Simulation summary

1. CoAg2Cu (space group Pmm2), +3% biaxial strain in the (001) plane, other dimensions held: DFT-PBEsol N(E) within ~0.2 eV of EF 1.036 states/eV per atom, spin polarisation in the vicinity of the Fermi level -71.58 %, highest spin moment of any atom 1.700 Bohr magnetons, mean in-plane stress σ∥ (positive = tensile) 8.234 GPa
2. LuAg2FeO4 (space group C2/m): DFT-PBE (remark: doubtful) computed band gap 0.2 eV
3. tetragonal HfSiO₄ (space group P4̄2₁m, tetragonal), P = 2.5 GPa: DFT (LDA) hole effective mass mh* harmonically averaged over directions 2.110 mₑ
4. cubic perovskite YAlO₃ (space group Pm3̄m, cubic): DFT-PBEsol (remark: without LO-TO splitting) highest optical phonon frequency at Γ 789 1/cm
5. rhombohedral HgZrH₆ (space group R3̄m, rhombohedral): PET-MAD-S 1.6 (machine-learned potential) V/N 8 Å³ per atom
6. orthorhombic Ca₃Mn₂O₇ (space group Cmcm, orthorhombic), ε_biax = -1.2% in the (001) plane: MACE-MPA-0 (machine-learned potential) ΔE vs. the undeformed cell 2.902 meV/atom, mean in-plane stress σ∥ (positive = tensile) -3.405 GPa
7. trigonal Sn₄S₅Se₃ (space group P3m1, trigonal), under biaxial strain of +3% in the (0001) plane, other dimensions fixed: GLLB-SC average electron effective mass 0.40 mₑ
8. tetragonal MnFeCo₂ (space group P4mm, tetragonal), under uniaxial strain of +1% in the [100] direction, other dimensions fixed: WC (remark: doubtful) magnetic moment 0.8 μB/atom
9. cubic TiTaRuCu (space group F4̄3m, cubic), P = 6 GPa: DFT-r2SCAN (remark: without LO-TO splitting) highest optical phonon frequency at Γ 244 1/cm
10. monoclinic SrHf₅ (space group P2/m, monoclinic): DFT (LDA) N(E) within ~0.2 eV of EF 1.273 states/eV per atom
11. K4SnS4 (space group P-43m): DFT (LDA) ΔHf -1.2 eV per atom
12. trigonal FeCoPd (space group P3m1, trigonal): WC N(E) within ~0.2 eV of EF 1.184 states/eV per atom, mean Fermi velocity ⟨vF⟩ 2.464 10⁵ m/s, spin polarisation in the vicinity of the Fermi level -72.43 %, highest spin moment of any atom 2.807 Bohr magnetons
13. tetragonal DyNiAs₂ (space group P4/nmm, tetragonal): DFT-PBE V/N 18 Å³ per atom
14. HfZr4C2N3 (space group Cm), -2.4% biaxial strain in the (001) plane, other dimensions held: DFT-PBE N(E) within ~0.2 eV of EF 0.239 states/eV per atom, ΔE vs. the undeformed cell 28.64 meV/atom, mean in-plane stress σ∥ (positive = tensile) -16.37 GPa
15. tetragonal TiTa₂Co₉ (space group P4/mmm, tetragonal): EAM (force field) (remark: without LO-TO splitting) highest optical phonon frequency at Γ 324 1/cm
16. tetragonal TiOF₂ (space group P4/mmm, tetragonal), P = 3 GPa: DFT-HSE06 computed smallest direct gap 3.958 eV